Simulation summary

formula & system & functional & ZPE correction [eV] & min. harmonic vib. freq. [cm-1] & max. harmonic vib. freq. [cm-1] \\
\hline
gaseous RuO2Br2⁺ & doublet, cation of: dibromodioxoruthenium & ωB97X-D3(BJ) & 0.240 & 102 & 1097 \\